When the aqueous [WO$_2$(C$_2$H$_4$O$_2$)(OH)(H$_2$O)]⁻ ion (octahedral, singlet, ligand bound by 2 alcohol O; ligand, in any protonation state: ethylene glycol) is calculated with B3LYP-D4/C-PCM with 12 explicit outer waters, the average of the W–O(alcohol) bond lengths is 2.057 angstrom, the mean W=O distance is 1.755 angstrom, the mean W–OH bond distance is 1.917 angstrom, the average W–O distance to the coordinated water molecules is 2.388 angstrom, the number of hydrogen bonds donated to outer-sphere water molecules is 3 and the n$_{HB}$ accepted from outer-shell waters is 7.